(10-14) facet of MgCl2, reaction Mg* + 2 Cl* + 2 NMe3(g) → Mg vacancy + MgCl2(NMe3)2(g) at a top Mg atom (originally bonded to 5 Cl), periodic surface cell, 1.56 nm² in area by r2SCAN+rVV10 (remark: not checked against measurements) => overall reaction energy per removed atom 0.70 eV